Calculated properties

| Crystal | Symmetry | System | Functional | Remark | Result |
|---|---|---|---|---|---|
| GaN(10-10), with one F on each top Ga and one H on each top N | - | etch step *NH + HI(g) → I (on 1 Ga) + *NH-H (HI splitting its H-I bond), 0.99 nm² cell | r2SCAN+rVV10 | not checked against measurements | adsorption energy ΔE_ads of the unreacted species (more negative = more strongly bound) -0.48 eV; ΔE_rxn from isolated reactants to product 0.86 eV |
| SiMe3Cl adsorbed on Ge(110), with one H on each top Ge atom | - | coverage 0.74 per nm², intact | rev-vdW-DF2//r2SCAN+rVV10 | not checked against measurements | adsorption energy (negative if bound) -0.29 eV |
| adsorbate-free (001) face of monoclinic-phase WO3 | - | band of the W-O stretch of O bonded to Hf and W (one mode per cell) at the reacting site after the step HfCl4 → HfCl3* + Cl*, simulation cell of 1.1 nm² | DFT-PBEsol | the product may have lower forms | mean length of the bonds involved in the stretch 1.813 angstrom |
| O vacancy near the interface of SiO2 on polar Al0.25Ga0.75N surfaces | - | N-face (000-1) Al0.25Ga0.75N/a-SiO2 interface 2, site 4.7 Å into the SiO2, bonded to 2 Si | DFT-HSE06 | one site in one model; its rebonding leaves an atom further out short of a bond; this method missed its lab check | isotropic Si-29 hyperfine coupling constant of the atom with the largest spin density, charge state +1 -1038.7 MHz |
| Si | - | Na interstitial defect next to C on a lattice site, total spin moment of 1 μB in the 0 charge state and 0 μB in the -1 charge state | HISS | one charge is never the lowest (negative U); the pair isn't bound at some charges; such values missed their lab check | vertical emission energy for radiative capture of an electron by the defect in charge state 0 0.17 eV; vertical defect-to-conduction-band transition energy, initial charge -1 0.61 eV; classical (Franck-Condon) emission energy for radiative hole capture at charge -1 0.81 eV; Franck-Condon photoionization energy for hole release from charge 0 1.25 eV |
| amorphous Si2N2O with NH2 (1.7 nm⁻²), OH (3.4 nm⁻²) and NH (3.4 nm⁻²), after adsorption of HF at 6.8 nm⁻² | - | cell area 1.18 nm² | r2SCAN+rVV10 | a rebuilt layer, which a real surface needn't reach; from a provisional projection; one patch of a glass that a learned potential made; the starting surface has a lower form | back-bond strength as mean ICOHP before modification, N–Si bonds that stay intact at surface N bonding to 1 added H -8.23 eV; mean ICOHP of the intact N–Si back bonds after modification, for surface N bonded to 1 added H -8.65 eV |
| NbSi2 | P6222, no. 180 | O bound to the Si vacancy, O 1-fold coordinated to Si, vacancy creation included, O from H2O precursor giving off H2, Si removed to its elemental phase | PBEsol on rescaled r2SCAN geometries | not checked against measurements | dissolution energy neglecting zero-point vibrations 3.35 eV; impurity solution energy after r2SCAN zero-point correction 3.13 eV |
| α-cristobalite SiO2(101) slab with single (Q3) silanols at a coverage of 4.9 nm⁻² | - | C atom (in C4H11N2Sb; bonded to 3 H and N; C-N 1.45 Å) of the adsorbed product of the step O-Sb(NMe2)2* + H → O-Sb(NMe2)(NMeCH2)* + H2 (earlier: Sb(NMe2)3 binds at O-H and loses NMe2 as HNMe2), 0.61 nm⁻² coverage | HSE06 ΔSCF on r2SCAN+rVV10 geometries | its lab check passed, but had no case like this; the product may have lower forms; less sure, as electrons probably drifted into a level that the hole pulls down | C 1s core-level binding energy (CLBE, from the surface's pre-adsorption vacuum level, aligned to one measured peak) 291.82 eV |